Simulation summary

- bare (10-10)-oriented AlN surface, ordered monolayer of the carboxylic acid C12H24O2 (R-COOH → RCOO* + H*, R = undecyl, H* on a surface anion): r2SCAN+rVV10 on rev-vdW-DF2 geometries (remark: this kind of calculation missed its lab check) molecular areal density of lowest energy per molecule (candidates 2.59, 3.24 and 4.32) 3.24 molecules/nm²
- AlCl3 adsorbate on the IrAl(110) slab with mixed Al–Ir termination and a pre-existing Cl adlayer of 7.8 atoms/nm², periodic surface cell of 1.02 square nanometres: rev-vdW-DF2 (remark: an adsorbed state may be short-lived; it may split as it lands) nearest-neighbour Al_ads–Ir_surf distance 2.60 Å, nearest-neighbour Cl_ads–Ir_surf distance 2.49 Å, maximum Al-Cl bond length within the adsorbate 2.35 Å
- gaseous CCl3I, name: trichloroiodomethane: ωB97M-V//ωB97X-D3(BJ) I 5p character of the added electron's orbital in the geometry-optimised anion 62 %, C 2p character of the added electron's orbital in the geometry-optimised anion 15 %, Cl 3p character of the added electron's orbital in the geometry-optimised anion 10 %, C 2s character of the added electron's orbital in the geometry-optimised anion 9 %
- shorted capacitor of polar (Pca21) Hf0.5Zr0.5O2 (001) on Ti-ended TiN(111) and under Ta(110), 8 cation planes thick, ordered alloy, rock-salt TiN and bcc Ta strained to fit the film, abrupt single-domain model, polarization counted from cubic fluorite, polarized toward the top interface, at the interface that the polarization points toward: r2SCAN+rVV10 (remark: not checked against measurements) areal density of contacts between oxygen in the film and tantalum in the electrode 8.8 per nm², d_min(O_film–Ta_electrode) 2.02 Å, average contact length d_avg from oxygen in the film to tantalum in the electrode 2.08 Å, areal density of contacts between zirconium in the film and tantalum in the electrode 17.7 per nm², d_min(Zr_film–Ta_electrode) 2.92 Å, average contact length d_avg from zirconium in the film to tantalum in the electrode 3.41 Å
- diamond cubic Si, pair made of a vanadium interstitial and substitutional gold, most favourable atomic arrangement for each defect charge: r2SCAN (remark: the spin is unsure) (+/0) charge transition level above the VBM 0.08 eV, pressure derivative of the (+1/0) level position above the valence-band maximum -5 meV/GPa, rate of change with pressure of E_C − E_T for the (+1/0) level -13 meV/GPa
- Mo(PF3)* → Mo* + PF3* step on silicon-terminated Mo5Si3(110): r2SCAN+rVV10//rev-vdW-DF2 (remark: this method puts whole depositions too far uphill; a ligand is bound by another atom than usual) reaction energy with each species adsorbed separately 0.36 eV
- rhombohedral perovskite LaAlO3, manganese atom occupying an aluminum lattice site, most favourable atomic arrangement for each defect charge: HSE06 (remark: rough, as the host's stress is far from linear; the supercell may bias an open shell's anisotropy; not checked against measurements) formation enthalpy change ΔH_f of the defect (q = +1, E_F = E_VBM) at -1.5% hydrostatic volumetric strain 17 meV, formation enthalpy change ΔH_f of the defect (q = +1, E_F = E_VBM) at +1.5% hydrostatic volumetric strain -16 meV, ΔE_form (-2% biaxial strain, (001) plane, q = +1, E_F at VBM) 58 meV, ΔE_form (+2% biaxial strain, (001) plane, q = +1, E_F at VBM) 38 meV, change in defect formation energy at -1% strain under uniaxial stress along [100] for charge state +1, most favorable orientation, Fermi level at the VBM 80 meV, change in defect formation energy at +1% strain under uniaxial stress along [100] for charge state +1, most favorable orientation, Fermi level at the VBM 26 meV
- bixbyite In2O3 (Ia-3), Al on In's site next to N on O's site, charge +2, spin 1/2, on the In site with 6 O at a mean 2.19 Å, about C1 symmetry, nucleus: In with 6 O at 2.13 to 2.36 Å, 3.34 Å from the atom with the most spin: r2SCAN on HSE06 geometries NQCC of ¹¹⁵In 186 MHz, local spin population from Voronoi analysis 0.011 electrons